First-principles data

crystal & case & theory & remark & solution energy (taking up bixbyite In2O3 and giving off monoclinic ZrO2) [eV per In] \\
\hline
free-standing ZrO$_2$ slab (parent phase: polar orthorhombic Pca21, orientation: (001), cation layers: 6) & polar c axis, 1×2 cell, 2 OH⁻ on the P+ face and 2 H⁺ on the P− face, 2 In_Zr + 1 V_O per 53 Å² cell, In in the outermost cation layer of the P+ face & one-shot HSE06 on r2SCAN+rVV10 orbitals and geometries & not checked against measurements; includes a lasting rearrangement of the host & 0.044 \\